Calculated properties

Zr3Au6Fe2Co [C2/m, #12] was studied in BEEF-vdW, where its V/N equals 17 Å³/atom.